Calculated properties

DFT (LDA) gives intermetallic TiPt₂Al [Fm-3m, #225] (remark: doubtful: it includes the strain energy of another functional's geometry) a ΔHf of -0.91 eV/atom.

mBEEF predicts that the magnesium gallium boride MgGaB₄ [P6/mmm, #191] has a ΔHf of 0.09 eV/atom.

r2SCAN+rVV10 predicts that CaAu2Sn7 [I4/mmm] has a ΔHf of -0.13 eV/atom.

HSEsol gives K₄Cd₄As₂BiSb [I4mm, #107] (-2.4% isotropic strain within the (110) plane) a calculated energy band gap of 0.47 eV.